Formula & Space group & Functional & Formation energy [eV/atom] & measured \\
\hline
rhombohedral P4Se3 & R3m, #160 & r2SCAN+rVV10 & -0.04 & - \\
diamond cubic Si & Fd-3m & r2SCAN & 0.00 & - \\
trigonal As2Sb4Te3 & P-3m1, #164 & r2SCAN+D4 & -0.04 & - \\
rhombohedral BBe9Co2 & R3m, #160 & r2SCAN & -0.20 & - \\
orthorhombic CeN2Ti & Pnma, #62 & r2SCAN & -1.79 & - \\
tetragonal FeHf5OOs2 & P4/mmm, #123 & r2SCAN & -0.96 & - \\
rhombohedral Al8Nb5O48Sr16Ta3 & R-3m, #166 & HSE06 & -3.13 & - \\
hexagonal B4NbTi2Zn & P-6m2, #187 & r2SCAN & -0.76 & - \\
orthorhombic F6MoO2Sn & Amm2, #38 & r2SCAN+U+rVV10 & -2.46 & - \\
orthorhombic HfN3Sc2 & Immm, #71 & r2SCAN & -2.17 & - \\
tetragonal Po3Sr & I4/mmm, #139 & r2SCAN & -0.68 & - \\
cubic Gd2O12W3 & Ia-3d, #230 & r2SCAN & -2.77 & Gd2O12W3 (C2/c): formation enthalpy -4607 kJ/mol (298 K) \\